Simulation summary

triclinic Y₄TiNi₃O₁₂ [#2] | r2SCAN+rVV10 (remark: doubtful: it includes the strain energy of another functional's geometry) | formation energy referenced to the Pnma phases of YTiO₃ and YNiO₃: -97.59 meV/atom